Compound	Space group	System	Functional	Remark	Principal ¹³⁹La hyperfine value (smallest in size) [MHz]	Principal ¹³⁹La hyperfine value (middle in size) [MHz]	Principal ¹³⁹La hyperfine value (largest in size) [MHz]
hexagonal La<sub>2</sub>O<sub>3</sub>	P-3m1, No. 164	interstitial hydrogen paired with an oxygen interstitial, charge 0, spin 1/2, about Cs symmetry, nucleus: La with 7 O at 2.29 to 2.96 Å and 1 H at 2.81 Å, 4.1 Å from the atom with the most spin	hybrid DFT (HSE06)	this charge is never the stable one; the isotropic part lacks core polarization	43.1	43.2	114